First-principles data

1. HfTeS<sub>4</sub> (space group C2/m, No. 12): PET-OMAD-S+D3(BJ) (machine-learned potential) (remark: without LO-TO splitting) highest optical phonon frequency at Γ 324 cm^-1
2. ordered GaP<sub>0.2</sub>As<sub>0.2</sub>Sb<sub>0.6</sub> (space group R3m, No. 160), +1% uniaxial strain parallel to [11-20]: PET-OMat-S (machine-learned potential) (remark: without LO-TO splitting) highest optical phonon frequency at Γ 327 cm^-1
3. PbGaHf<sub>4</sub>As<sub>6</sub> (space group I-42m, No. 121): DFT (r2SCAN) (remark: without LO-TO splitting) highest optical phonon frequency at Γ 251 cm^-1
4. Sn<sub>2</sub>ZrS<sub>4</sub>Se<sub>2</sub> (space group Cm, No. 8), +1.5% (010) biaxial strain, out-of-plane dimension fixed: rVV10 (remark: without LO-TO splitting) highest optical phonon frequency at Γ 304 cm^-1
5. ordered Ta<sub>0.8</sub>Nb<sub>0.2</sub> (space group R-3m, No. 166): HSE03 (remark: without LO-TO splitting) highest optical phonon frequency at Γ 174 cm^-1
6. MgBi2Te4 (space group R-3m): BEEF-vdW (remark: without LO-TO splitting) highest optical phonon frequency at Γ 192 cm^-1
7. Sc3CoPd2 (space group P4/mmm): DFT (r2SCAN) (remark: without LO-TO splitting) highest optical phonon frequency at Γ 269 cm^-1
8. ordered GaAs<sub>0.25</sub>Sb<sub>0.75</sub> (space group Pmm2, No. 25): DFT (r2SCAN) (remark: without LO-TO splitting) highest optical phonon frequency at Γ 245 cm^-1
9. Au<sub>3</sub>Li<sub>2</sub>CsBr<sub>6</sub> (space group C2/m, No. 12): DFT (PBEsol) (remark: without LO-TO splitting) highest optical phonon frequency at Γ 282 cm^-1
10. Ga<sub>5</sub>IrSc (space group P4/mmm, No. 123): PET-OMat-S (machine-learned potential) (remark: without LO-TO splitting) highest optical phonon frequency at Γ 239 cm^-1
11. ordered In<sub>0.25</sub>Ga<sub>0.75</sub>As<sub>0.25</sub>Sb<sub>0.75</sub> (space group R3m, No. 160), -4.5% (0001) biaxial strain, out-of-plane dimension fixed: PET-OMat-S (machine-learned potential) (remark: without LO-TO splitting) highest optical phonon frequency at Γ 257 cm^-1
12. W2CrSe4Te2 (space group P3m1), -1.2% uniaxial strain along [0001]: rVV10 (remark: not the ground state; doubtful; without LO-TO splitting) highest optical phonon frequency at Γ 325 cm^-1
13. In<sub>2</sub>Zn<sub>2</sub>MgSe<sub>6</sub> (space group P1, No. 1), +1% isotropic strain within the (100) plane: DFT (r2SCAN) (remark: without LO-TO splitting) highest optical phonon frequency at Γ 309 cm^-1
14. SrAg2GaSn (space group Imm2): DFT (r2SCAN) (remark: without LO-TO splitting) highest optical phonon frequency at Γ 198 cm^-1
15. Ga<sub>2</sub>Sc<sub>2</sub>LuN<sub>5</sub> (space group R-3m, No. 166): PET-OMAD-S (machine-learned potential) (remark: without LO-TO splitting) highest optical phonon frequency at Γ 666 cm^-1
16. Zn<sub>2</sub>Hg<sub>5</sub>Se<sub>7</sub> (space group I-4m2, No. 119): DFT (r2SCAN) (remark: without LO-TO splitting) highest optical phonon frequency at Γ 204 cm^-1